DFT results

At the r2SCAN with HSE06 band edges level, P on the Pb site in tetragonal lead titanium oxide [P4mm] (remark: this method missed its lab check on levels) shows a zero-phonon line for hole capture in charge state +2 of 1.56 eV and a Franck-Condon shift dFC for capture of a hole by a center of charge +2 of 2.20 eV.

At the RPBE//rev-vdW-DF2 level, SiH2Cl adsorbed on Co/Si-terminated CoSi(100) (remark: the same calculation in rev-vdW-DF2 missed its lab check) shows a formation energy (gas-phase references: SiH4, HCl, H2) of -1.39 eV.